Computed values

Within r2SCAN, Pt$_4$Ti$_2$HfAs$_4$ (space group I$\bar{4}$2m, No. 121) (remark: without LO-TO splitting) is found to have a highest-frequency Γ mode without LO–TO splitting of 294 cm^-1. CaLaRu2Sn2 (space group P4mm) (+3% biaxial strain in the (001) plane) was studied in HSE06 (remark: without LO-TO splitting), where its highest-frequency Γ mode without LO–TO splitting equals 198 cm^-1. Within HSE12s, Tl$_3$Pd$_2$ (space group P$\bar{3}$m1, No. 164) (remark: without LO-TO splitting) is found to have a highest-frequency Γ mode without LO–TO splitting of 137 cm^-1. AlY$_2$N$_3$ (space group Immm, No. 71) (+1.6% (010) biaxial strain) was studied in PBEsol (remark: without LO-TO splitting), where its highest-frequency Γ mode without LO–TO splitting equals 556 cm^-1. Within GFN1-xTB (tight binding), In2AlP2As (space group I-4m2) (-0.8% biaxial strain in the (001) plane) (remark: without LO-TO splitting) is found to have a highest-frequency Γ mode without LO–TO splitting of 371 cm^-1. Within PBEsol, aluminum phosphate (space group P2$_1$, No. 4) (remark: without LO-TO splitting) is found to have a highest-frequency Γ mode without LO–TO splitting of 1242 cm^-1. Within PBEsol, wurtzite-derived Zn$_2$PN$_3$ (uniaxial strain ε = -2% along [100]) (remark: without LO-TO splitting) is found to have a highest-frequency Γ mode without LO–TO splitting of 985 cm^-1. Ba$_2$NF (space group R$\bar{3}$m, No. 166) (+0.8% (0001) biaxial strain) was studied in r2SCAN (remark: without LO-TO splitting), where its highest-frequency Γ mode without LO–TO splitting equals 383 cm^-1. Sc$_5$Y$_3$O$_4$ (space group C2, No. 5) was studied in PBEsol (remark: without LO-TO splitting), where its highest-frequency Γ mode without LO–TO splitting equals 466 cm^-1. AuCuBa$_2$ (space group P6$_3$/mmc, No. 194) (uniaxial strain ε = +1.5% along [1$\bar{1}$00]) was studied in PBEsol (remark: without LO-TO splitting), where its highest-frequency Γ mode without LO–TO splitting equals 146 cm^-1. Within WC, AgY$_2$Cd (space group P4/mmm, No. 123) (remark: without LO-TO splitting) is found to have a highest-frequency Γ mode without LO–TO splitting of 157 cm^-1. Pb$_2$BO$_3$Br (space group P321, No. 150) was studied in PBEsol (remark: without LO-TO splitting), where its highest-frequency Γ mode without LO–TO splitting equals 1200 cm^-1.